DFT results

At the a collision-limit estimate on CCSD(T)//PBE0-D3(BJ) level, the gas-phase reaction SnH(NMe2)3 → Sn(NMe2)3 + H (remark: not checked against measurements) shows a log10 of an upper bound on the high-pressure rate constant in s⁻¹ (200 °C) of -15.1, a log10 of an upper bound on the high-pressure rate constant in s⁻¹ (300 °C) of -9.5 and a log10 of an upper bound on the high-pressure rate constant in s⁻¹ (400 °C) of -5.6.
According to B3LYP-D4/C-PCM, the reaction in water in which HO2⁻ retains its O–O bond while cleaving the W–O bond of a WO2(OH)-OWO2OH cluster used to model WO3 (3 additional explicit H₂O, etchant at 1 mol L⁻¹, path starting with binding of the new group at the metal center) (remark: this method missed its lab check; rough, as its top isn't a saddle; the metal has fewer neighbors than in many solids, so may react far more easily than its film; the metal may hold too few waters; ωB97M-V's barriers on metals are below measured ones; forms with a further bridge, which can be much lower, were left out) has a Gibbs energy rise at 25 °C (between the two points that set ωB97M-V's barrier) of 22.7 kJ/mol.
According to ωB97M-V/C-PCM//B3LYP-D4, the H3PO4-assisted hydrolysis of the Si–Si bond in the silicon cluster model Si(SiH3)(OH)2-SiH3 in aqueous solution (with 3 extra water molecules treated explicitly, 1 mol L⁻¹ etchant, direct pathway involving no adduct) (remark: this method missed its lab check) has a Gibbs energy barrier at 25 °C (largest rise from the reactants or any minimum reached first) of 100.7 kJ/mol and a log10 of the Eyring rate per bond in s⁻¹ (25 °C, 1 mol/L of etchant) of -4.9.
According to ωB97M-V//r²SCAN+rVV10, the reaction Al* + NbF5(g) → [1 Nb in Al's place, with 2 F adsorbed]* + AlF3(g) at a top Al atom (originally bonded to 3 O) on a-Al2O3 surface, no adsorbates (surface unit cell of 1.11 nm²) (remark: not checked against measurements; one patch of a glass that a learned potential made) has a reaction energy of the conversion of -1.60 eV.
At the harmonic transition-state theory on optB88-vdW//rev-vdW-DF2 level, the reaction Ti(N(CH3)2)N* → Ti(N(CH3)2)* + N* on N/Ti-terminated TiN(100) (remark: the same calculation in rev-vdW-DF2 missed its lab check on barriers) shows a log10 of the forward rate constant in s⁻¹ (200 °C) of -21.2, a log10 of the forward rate constant in s⁻¹ (300 °C) of -15.1, a log10 of the forward rate constant in s⁻¹ (400 °C) of -10.8 and a log10 of the backward rate constant in s⁻¹ (300 °C, per site at unit coverages) of 11.8.
According to RPBE//rev-vdW-DF2, splitting of Ru(PF2)(PF3)* into co-products Ru(PF3)* and PF2* on the (0001) face of ruthenium has an activation barrier from the adsorbed reactant of 0.66 eV.
At the r²SCAN+rVV10 level, polar orthorhombic (Pca21) ZrO2 with Y on 6.25% of the cation sites and compensating vacancies on 1.56% of the O sites ((111) film at 0% biaxial strain, one quasi-random Zr30Y2O63 cell, uniform polarization reversal with oxygen crossing the cation planes, through Pbcm) (remark: not checked against measurements) shows a switching barrier of 134.8 meV per formula unit, an energy of the reversed state relative to the start, with the dopants left in place of 2.5 meV per formula unit, a spontaneous polarization (half the charge switched along c) of 66.6 μC/cm² and a spontaneous polarization (normal to the film) of 38.7 μC/cm².
At the ωB97M-V//r²SCAN+rVV10 level, bis(ethylcyclopentadienyl)ruthenium adsorbed on a full inhibitor layer of acetylacetone (enol) (bound by Hacac + NH2* → C5H7O2* + NH3; 3.4 per nm²) on amorphous Si3N4 with 4.3 NH2 and 4.3 NH per nm² (1.16 nm² cell) (remark: not checked against measurements; one patch of a glass that a learned potential made; the slab has a lower form) shows a molecular adsorption energy (negative if bound) of -0.89 eV.
At the r²SCAN on r²SCAN+rVV10 geometries level, a C atom (bonded to 3 C) of gaseous isobutene (isolated gas-phase molecule) shows a Bader charge of C (ground state) of -0.10 e and a Bader charge of C (with the core hole, counting its charge) of -1.19 e.
According to r²SCAN+rVV10, a C atom (in C9H24HfN3; bonded to 3 H and C; one of 3 alike) of the adsorbed product of the step Si-H* + Hf(NEtMe)4 → Si-Hf(NEtMe)3* + HNEtMe on H–Si(111) (one Si–H bond per top-layer atom) (0.87 nm⁻² coverage) (remark: the product may have lower forms) has a bond length C-H of 1.09 Å, a bond length C-C of 1.53 Å and a height above the adsorbate-free surface's top heavy atom of 3.9 Å.
At the r2SCAN level, a Zn atom (bonded to 4 O; 3.40 Å from the defect) at interstitial H (charge -1; as a hydroxyl; nearest metals Zn at 2.4 Å, Zn at 2.4 Å, In at 2.5 Å, In at 2.6 Å and Zn at 3.4 Å) in a-In-Zn-O (cation ratio In:Zn = 1:3) (remark: such values missed their lab check; a learned potential made the glass; it may ionize in a larger cell; metals trap two of the electrons, and in HSE06 such forms are almost never as stable as charge +1) shows a quadrupole coupling C_Q of ⁶⁷Zn of -23.2 MHz and a field-gradient asymmetry η of 0.44.
At the ωB97M-V/SMD//B3LYP-D4 level, the aqueous reaction of water with Si(NH2)2(OH)-NHSiH3 (a model cluster for silicon nitride) that breaks the Si–N bond with the help of H2PO4⁻ (3 extra explicit H2O, [etchant] = 1 M, associative pathway) (remark: this method missed its lab check) shows an electronic energy of the third intermediate relative to the separated reactants (adduct) of -90.1 kJ/mol, an electronic energy of the fourth transition state relative to the separated reactants (H transfer) of -90.4 kJ/mol, an electronic energy of the fourth intermediate relative to the separated reactants (adduct) of -117.3 kJ/mol, an electronic energy of the fifth transition state relative to the separated reactants (Si-O breaks) of -68.8 kJ/mol, an electronic energy of the fifth intermediate relative to the separated reactants (adduct) of -107.8 kJ/mol and an electronic energy of the sixth transition state relative to the separated reactants (H transfer) of -69.2 kJ/mol.
According to ωB97M-V//ωB97X-D3(BJ), gaseous Au(N2)⁻ (anion of: (dinitrogen)gold) has a ground-state spin multiplicity of 1.
According to DD-r²SCAN, a substitutional cadmium impurity at the silicon site in zinc blende Si0.5Ge0.5 (ordered alloy, total magnetic moment 2 μB for q = 0 and 1 μB for q = -1) (remark: the spin is unsure; such barriers missed their lab check, and real ones can be far lower) has a Marcus capture barrier (electron capture at charge 0) of 1.92 eV and a Marcus capture barrier (hole capture at charge -1) of 0.15 eV.
According to optB88-vdW//r²SCAN+rVV10, the reaction O-H* + Zr(NMe2)4 → O-Zr(NMe2)3* + HNMe2 (Zr(NMe2)4 = tetrakis(dimethylamido)zirconium) at a full inhibitor layer of bis(dimethylamino)dimethylsilane (bound by SiMe2(NMe2)2 + H* → SiC4H12N* + C2H7N; 2.1 per nm²), less one molecule per cell, on a-SiO2 (4.1 OH/nm²) (1.45 nm² surface unit cell) (remark: not checked against measurements; one patch of a glass that a learned potential made; the reference layer relaxed to a lower form; the slab has a lower form) has a reaction energy (from the separated reactants to the adsorbed products) of -2.37 eV and a reaction energy (from the separated reactants to the separated products) of -1.58 eV.
At the r2SCAN level, diffusion of interstitial carbon in Mo (space group Im-3m, No. 229) (rate-limiting transition state for 3D diffusion, C adjacent to 4 Mo) (remark: rough, from a coarse k-mesh) shows a relaxation volume of 9.2 Å³.
At the ωB97M-V//ωB97X-D3(BJ) level, the gas-phase dissociative ionization e⁻ + GeEtCl → GeEt⁺ + Cl + 2 e⁻ (remark: not checked against measurements) shows a thermochemical threshold energy at 0 K of 10.92 eV.
At the r²SCAN-D4//PBE0-D3(BJ) level, the gas-phase reaction Cu(mmp)2 → Cu(mmp) + mmp (mmp: 1-methoxy-2-methyl-2-propoxo) (remark: not checked against measurements) shows a bond dissociation enthalpy at 298 K of 340.9 kJ/mol.
According to r²SCAN+rVV10, the reaction Cl* + H* → HCl(g) (recombinative desorption) at neighbouring atoms of two dimers in one row (Si-Cl and Si-H) on otherwise clean Si(001)-2×1, with one As atom as the first atom's partner in its dimer (2.36 nm² cell) (remark: this method missed its lab check on barriers; the saddle may be that of another motion) has an activation barrier of 3.03 eV.
According to harmonic transition-state theory on r²SCAN+rVV10//rev-vdW-DF2, the decomposition of SiH2* into SiH* and H* over Ni/Si-terminated NiSi(010) (lattice constants ordered b < a < c) (remark: the same calculation in rev-vdW-DF2 missed its lab check on barriers; the saddle has no imaginary mode on a rigid slab) has a log10 of the forward rate constant in s⁻¹ (200 °C) of 11.1, a log10 of the forward rate constant in s⁻¹ (300 °C) of 11.4, a log10 of the forward rate constant in s⁻¹ (400 °C) of 11.6 and a log10 of the backward rate constant in s⁻¹ (300 °C, per site at unit coverages) of 10.0.
According to rev-vdW-DF2, CH3* + O* → CH2* + OH* on Co(0001) (remark: not checked against measurements) has a reaction energy (each species adsorbed separately) of 0.41 eV.
According to HSE06, interstitial H in amorphous Ga-Zn oxide (Ga:Zn = 5:1) (174-atom sample no. 4, Fermi level at the conduction band minimum, against ½H2) (remark: a learned potential made the glass; not checked against measurements; includes a lasting rearrangement of the glass) has a formation energy at the most stable site (charge -1, as a hydroxyl beside two trapped electrons) of 0.19 eV.
At the r2SCAN level, a Ga atom (bonded to 4 O; 2.73 Å from the defect) at interstitial H (charge +1; as a hydroxyl; nearest metals Zn at 2.3 Å, Ga at 2.4 Å, Ga at 2.7 Å, Zn at 2.8 Å and Zn at 3.2 Å) in amorphous In-Ga-Zn oxide (In:Ga:Zn = 1:1:4) (remark: not checked against measurements; a learned potential made the glass; includes a lasting rearrangement of the glass; without the cell's charged background, about 0.2 eV higher per unit of positive charge; with the core hole its sign may differ) shows an initial-state Ga 1s binding-energy shift (relative to its element's mean in the defect-free film) of 0.16 eV and an initial-state Ga 1s binding-energy shift (relative to the same atom without the defect) of -0.18 eV.
At the rev-vdW-DF2//r²SCAN+rVV10 level, the removal of one surface atom as CF3(g) on initially bare diamond(100), with symmetric dimers (2×1), after adsorbing 19.8 F per nm² (1.01 nm² cell) (remark: not checked against measurements; a rebuilt layer, which a real surface needn't reach; an upper bound; r2SCAN+rVV10's magnetism here may be an artefact; this coverage is unstable against its neighbours, or a lower structure was missed) shows a removal energy (at the easiest site found, with any ligands taken from the surface) of 0.98 eV.
At the HSE06 level, an interstitial carbon atom in wurtzite AlN (charge +3, spin 1/2, about C3v symmetry, nucleus: C with 3 N at 1.46 to 1.47 Å and 3 Al at 2.24 to 2.25 Å, part of the defect and with the most spin) (remark: this charge is never the stable one; a lower, rearranged state exists) shows a principal ¹³C hyperfine value (smallest in size) of 220 MHz, a principal ¹³C hyperfine value (middle in size) of 220 MHz, a principal ¹³C hyperfine value (largest in size) of 393 MHz and a core-polarization part of the isotropic ¹³C hyperfine coupling of -62.0 MHz.
According to r2SCAN, a Ga atom (bonded to 5 O; 3.93 Å from the defect) at an O vacancy holding one H (charge +1; as H on metal; the missing O was bonded to 2 In and 2 Zn; nearest metals In at 2.0 Å, Zn at 2.2 Å, Zn at 2.2 Å, In at 2.6 Å and Zn at 3.2 Å) in amorphous InGaZnO4 (remark: such values missed their lab check; a learned potential made the glass) has a quadrupole coupling C_Q of ⁷¹Ga of 16.2 MHz and a field-gradient asymmetry η of 0.46.
According to HISS, a-In-Ga-Zn-O (In:Ga:Zn = 4:1:1) containing an H_i defect (number of atoms: 174, sample index: 4, Fermi level: CBM, reference: ½H2) (remark: a learned potential made the glass; the activation energy is too high, to judge by measurements) has a lowest formation energy plus long-range migration barrier (charge +1) of 0.29 eV.
At the B2GP-PLYP-D3(BJ)//ωB97X-D3(BJ) level, the gas-phase ion-pair formation e⁻ + nPrCOOH → CH3CH2CH2CO⁺ + OH⁻ + e⁻ (parent molecule: butyric acid) (remark: not checked against measurements) shows a thermochemical threshold energy at 0 K of 9.41 eV.
According to vdW-DF2, ZnEt2 adsorbed on bare CoSi2(111), ending in a Si-Co-Si trilayer (coverage 0.91 per nm², reacted: split into ZnC2H5 (on Co and Si) and C2H5 (on Si), 1 Zn-C bond opened) has a shortest bond from adsorbate Zn to surface Co of 2.47 Å.
At the r²SCAN with HSE06 band edges level, a substitutional cadmium impurity at the silicon site in 4H-SiC (space group P63mc, No. 186) (2b site, CN = 4 (C), d_avg = 1.89 Å) shows a zero phonon line (hole capture at charge -2) of 1.63 eV, a relaxation energy (hole capture at charge -2) of 0.24 eV, a mean phonon energy (hole capture at charge -2) of 80 meV, a lower bound on the Huang Rhys factor (hole capture at charge -2) of 3.0, a classical barrier to nonradiative capture (hole capture at charge -2) of 1.98 eV and an emission width at 300 K (hole capture at charge -2) of 0.34 eV.
According to scalar-relativistic r²SCAN, an isolated pair of neutral Fe and Ga atoms (lowest electronic state found, spin-unrestricted) has a net number of unpaired spins (0.25 Å apart) of 1, a net number of unpaired spins (0.3 Å apart) of 1, a net number of unpaired spins (0.35 Å apart) of 1, a net number of unpaired spins (0.4 Å apart) of 1, a net number of unpaired spins (0.45 Å apart) of 1 and a net number of unpaired spins (0.5 Å apart) of 1.
At the PBEsol on HSE06 geometries level, the complex formed by a substitutional nitrogen impurity at the oxygen site and a substitutional nitrogen impurity at the oxygen site in β-Ga2O3 (space group C2/m, No. 12) (charge +1, spin 1/2, on the O site with 3 Ga at a mean 1.87 Å and the O site with 3 Ga at a mean 1.87 Å, about C2h symmetry, nucleus: Ga with 6 O at 1.91 to 2.12 Å, 4.35 Å from the atom with the most spin, mean of 4 alike) (remark: this charge is never the stable one; the isotropic part lacks core polarization) shows an isotropic ⁶⁹Ga hyperfine coupling a of -3.46 MHz and an axial ⁶⁹Ga hyperfine coupling b (A∥ = a + 2b) of 0.17 MHz.